Simulation summary

Compound & Space group & System & Method & Remark & Result \\
\hline
(10$\bar{1}$0) slab in vacuum with 6 cation layers cleaved from bulk wurtzite ZnO (space group P6_3mc) & - & 2x1 cell, bare film, Mg-doped at 1 Zn sites, cell area 34 Å², dopants in the 2nd cation layer & r2SCAN+rVV10 & not checked against measurements & mean doping-induced bond-vector change in cation layer 1 from the dopant-side face 0.01 Å; mean doping-induced bond-vector change in cation layer 2 from the dopant-side face 0.01 Å; mean doping-induced bond-vector change in cation layer 3 from the dopant-side face 0.01 Å; mean doping-induced bond-vector change in cation layer 4 from the dopant-side face 0.00 Å; mean doping-induced bond-vector change in cation layer 5 from the dopant-side face 0.00 Å; mean doping-induced bond-vector change in cation layer 6 from the dopant-side face 0.00 Å \\
ZrSiO4 & I41/amd & vacancy of O next to a vacancy of O, charge -3, spin 1/2, about C1 symmetry, nucleus: O with 1 Si at 1.61 Å and 2 Zr at 2.18 to 2.42 Å, 3.73 Å from the atom with the most spin & PBEsol on HSE06 geometries & - & ¹⁷O isotropic hyperfine coupling constant -4.93 MHz; anisotropic ¹⁷O hyperfine coupling constant b (A∥ = a + 2b) -0.93 MHz; N↑ − N↓ in the atom's Voronoi cell 0.018 electrons \\
rearranged form of bare C54-TiSi2(001), after adsorbing 11.5 N per nm² & - & reaction N(g) → N(surface), 1.57 nm² cell & RPBE//r2SCAN+rVV10 & not checked against measurements; a rebuilt layer, which a real surface needn't reach & mean reaction energy between zero coverage and this coverage -6.07 eV \\
β-Si3N4(0001) with 6.0 NH2 and 6.0 NH per nm² & - & band of the twist of CH2 bonded to C and N (mixed with the rock of CH3 bonded to C; the lower in wavenumber of 2 such; one mode per cell) at the reacting site before the step N-Hf(NH2)(NEtMe)2* + NH3 → N-Hf(NH2)2(NEtMe)* + HNEtMe (earlier: Hf(NEtMe)4 binds at N-H and loses NEtMe as HNEtMe, then NH3 replaces the grafted group's NEtMe with NH2, releasing HNEtMe), 1.5 nm² cell & rev-vdW-DF2 & such values missed their lab check in r2SCAN+rVV10 & ν̃_harm 1252 cm^-1 \\